First-principles data

Pd6AuCu (P4/mmm, #123), -1.2% [001] uniaxial strain
functional: MACE-MPA-0 (machine-learned potential)
volume: 15 Å³/atom

Al2O3 (P63/mmc, #194)
functional: DFT (PBEsol)
elastic constant C33: 392.1 GPa
elastic constant C44: 141.6 GPa
Poisson's ratio (Hill average): 0.279
longitudinal speed of sound in a polycrystal: 10.04 km/s
transverse speed of sound in a polycrystal: 5.564 km/s
elastic Debye temperature: 884.0 K
measured: Al2O3 (corundum, R-3c): transverse speed of sound = 6.12 km/s (slower of two shear branches); Al2O3 (phase not stated): Poisson's ratio = 0.27 (ceramic, 298 K); Al2O3 (sapphire, R-3c): longitudinal speed of sound = 11000 m/s (single crystal); Al2O3 (α, R-3c): Debye temperature = 1045 K (calorimetric, from low-temperature specific heat)

Cu3Se2 (R32), at 8 GPa
functional: r2SCAN meta-GGA
lattice constant a: 6.110 Å
lattice constant c: 7.172 Å
density: 7.489 g/cm³
mean distance to the nearest neighbour: 2.400 Å
shortest distance from Cu to its first shell of neighbours: 2.400 Å
longest distance from Cu to its first shell of neighbours: 2.578 Å
measured: Cu3Se2 (umangite, P-421m) at ambient pressure: density = 6.59 g/cm³ (X-ray density)

NaSr2Pb2B3N6 (Fmmm)
functional: DFT (PBEsol)
volume: 15 Å³/atom

RbTlCu4Cl4I2 (Pm, #6)
functional: r2SCAN meta-GGA
remark: doubtful: two programs disagree under PBEsol
hole mass (harmonic mean over directions): 5.920 m_e

Rb2NaNF6 (Fm-3m, #225)
functional: HSE06 hybrid DFT
remark: doubtful
hole mass (harmonic mean over directions): 6.298 m_e

Hf4TaSe5Te5 (P3m1, #156)
functional: r2SCAN-L
remark: doubtful: it includes the strain energy of another functional's geometry
formation energy: -1.1 eV/atom

ScPd2Ga4 (R-3m, #166), +2% uniaxial deformation along [11-20], cell otherwise fixed
functional: PET-OMAD-S (machine-learned potential)
energy relative to the unstrained cell: 3.195 meV/atom
uniaxial stress, positive in tension: 3.080 GPa

C6H4BrNO (P21/c, #14), under 4 GPa
functional: HSE06+D3
mean electron effective mass: 3.35 m_e

LiYI4 (P-1, #2)
functional: TM
remark: doubtful: it includes the strain energy of another functional's geometry
energy relative to the P2/m order: -5.481 meV/atom

Ni5FeCo4 (P4/mmm, #123)
functional: SevenNet-l3i5 (machine-learned potential)
remark: doubtful: the cell is unstable against strain in DFT
elastic constant C11: 136.7 GPa
elastic constant C12: 237.2 GPa
elastic constant C13: 183.5 GPa
elastic constant C33: 357.4 GPa
elastic constant C44: 140.5 GPa

1T-PdSe2 (P-3m1, #164), initially C2/m
functional: r2SCAN meta-GGA
density of states within about 0.2 eV of the Fermi level: 0.382 states/eV per atom
mean Fermi velocity: 5.449 10⁵ m/s

LiNO3 (R-3c), +1% uniaxial strain along [1-100]
functional: HSE06@PBE
calculated band gap: 5.2 eV

YMnCoGe2 (I-4m2, #119)
functional: MGGAC
net magnetic moment: 0.9 μB/atom

Sr3Ni2O5 (Cmmm, #65)
functional: r2SCAN meta-GGA
formation energy: -2.2 eV/atom

ordered HgS0.5Te0.5 (Pmc21, #26)
functional: DFT (PBEsol)
formation energy: -0.1 eV/atom